DFT results

Formula, Symmetry, Case, Theory, Remark, Average DOS within approximately ±0.2 eV of the Fermi level [states/eV per atom]
Sc4AsTe3, I4/mmm, "(100) surface, 8.5 Å film", r²SCAN, doubtful, 0.606
HfTiCu3, P4/nmm, "(100) surface, 6.3 Å film", r²SCAN, -, 0.737